{"compound": "cubic BAs(111)A/trigonal Pr2O2S(0001) heterojunction, lattice match 2", "method": "r2SCAN+rVV10 with HSE06 band edges", "remark": "4f levels left out", "valence band lineup (film measured from the substrate) [eV]": 1.93, "conduction band lineup (film measured from the substrate) [eV]": -0.190}
{"compound": "P6/mmm ScB2(11-20) on Pbcm TlF(100)", "method": "r2SCAN+rVV10", "minimum interfacial distance [Å]": 1.99, "potential step due to the interface dipole [eV]": 0.698}
{"compound": "orthorhombic InS(010)/tetragonal BPO4(100) heterojunction", "method": "r2SCAN+rVV10 with HSE06 band edges", "valence band lineup (film measured from the substrate) [eV]": 5.09, "conduction band lineup (film measured from the substrate) [eV]": -2.66}
{"compound": "GaAs1−xSbx (x = 0.125)–AlAs1−xSbx (x = 0.125) heterointerface, strained to GaAs0.875Sb0.125 (001)", "method": "HSE06+SOC", "conduction band lineup (second layer measured from the first layer) [eV]": 0.225, "valence band lineup (first layer measured from the second layer) [eV]": 0.496, "computed bandgap of the first layer [eV]": 0.993, "computed bandgap of the second layer [eV]": 1.71}
{"compound": "trigonal SnSe2(0001)/cubic Si(111) junction, lattice match 2", "method": "r2SCAN+rVV10", "minimum interfacial distance [Å]": 2.33}
{"compound": "interface between Y0.8Si0.2O1.6 and GaN", "method": "r2SCAN with hybrid band edges", "remark": "a learned potential made the glass", "valence band lineup (semiconductor measured from the insulator) [eV]": 0.941}
{"compound": "BiI3/InSe vdW heterojunction", "method": "r2SCAN+rVV10", "interlayer binding energy per unit area [meV/Å^2]": 10.0, "interlayer distance [Å]": 3.66, "interface dipole barrier [eV]": -0.00808}
{"compound": "La3Ga2Al9(123) surface", "space_group": "Immm", "method": "DFT (r2SCAN)", "surface energy per unit area [J/m2]": 0.87}
{"compound": "GaAlN2", "space_group": "P3m1", "method": "hybrid DFT (HSE06)", "computed lowest direct bandgap [eV]": 4.25, "computed Eg^SOC [eV]": 4.24}
{"compound": "hexagonal WC(10-10)/tetragonal Cu2ZnGeSe4(001) junction", "method": "r2SCAN+rVV10", "minimum interfacial distance [Å]": 2.06, "potential step due to the interface dipole [eV]": 0.857}
{"compound": "PdTe2 bilayer", "method": "r2SCAN+rVV10", "remark": "this method failed a lab check: work of separation", "energy per unit area required to separate the layers [J/m2]": 0.571}
{"compound": "LiNi4Zn8", "space_group": "I4/mmm", "method": "DFT (r2SCAN)", "net magnetization [μB/atom]": 0.00}